| crystal | symmetry | system | theory | IP [eV] |
|---|---|---|---|---|
| AsPS₃ | P2₁/c | freestanding sheet, 4 layers | PBE+D3(BJ) | 5.62 |
| Hg₆SeTe₅(0 1 0) surface | Cm | 20.5 Å film | DFT-PBEsol | 4.86 |